Task: estimate the r2SCAN + T-matrix result for Ni_C in β-SiC (neutral charge state) (remark: not checked against measurements).
Answer: frequency of resonant phonon scattering 3.3 THz